According to HSE06 hybrid DFT, a (10-10)-oriented surface of Ca4RhAg3 in R-3m, #166 (5.8 Å slab) has a work function of 2.94 eV.